Within rev-vdW-DF2, WOSe (P-6m2) (-4.5% uniaxial strain along [0001]) is found to have a mean transverse strain of 0.335 %.

Mo$_3$RuNi$_2$Si$_3$ (P3m1, No. 156) (+1% biaxial strain in the (0001) plane) was studied in DFT (LDA) (remark: doubtful), where its density of states within about 0.2 eV of the Fermi level equals 0.298 states/eV per atom.

A sheet of lead monoselenide (+4.8% biaxial strain in its plane) was studied in DFT-PBE, where its ionization energy equals 4.8 eV.

Within DFT-PBEsol, Mn$_2$Fe$_2$CoNi$_3$ (P4mm, No. 99) (at 20 GPa) is found to have a lattice constant a of 2.362 Å, a lattice constant c of 13.91 Å, a density of 9.773 g/cm³, a mean distance to the nearest neighbour of 2.358 Å, a shortest distance from Ni to its first shell of neighbours of 2.362 Å and a longest distance from Ni to its first shell of neighbours of 2.436 Å.

Al2AsSb (P-4m2) was studied in DFT (LDA), where its calculated smallest direct gap equals 0.618 eV.

Within DFT-PBE, germanium antimonide (Fm$\bar{3}$m, No. 225) (+1% biaxial strain in the (001) plane) is found to have a volume of 25 Å³/atom.

Within DFT-PBEsol, Cd$_2$MnSeTe$_2$ (Imm2, No. 44) (-3% biaxial strain in the (001) plane) is found to have a calculated band gap of 0.2 eV.

ordered Ga$_{0.5}$Al$_{0.5}$N (P3m1, No. 156) was studied in HSE06@PBE, where its calculated smallest direct gap equals 3.866 eV.